Calculated properties

Crystal & Space group & System & Theory & Second-order elastic constant C44 [GPa] & Poisson's ratio (Voigt–Reuss–Hill average) & Polycrystalline longitudinal sound velocity [km s⁻¹] & Aggregate shear-wave velocity V_S [km s⁻¹] & Debye temperature from elastic wave velocities [K] \\
\hline
Zn4CdSe4Te & R3m & - & PET-OMat-S (machine-learned potential) & 16.76 & 0.315 & 3.780 & 1.962 & 221.0 \\
CsKOsO4 & I-4 & on the lattice of CsRbOsO4 & MACE-MPA-0 (machine-learned potential) & 2.47 & 0.387 & 2.324 & 0.997 & 110.8 \\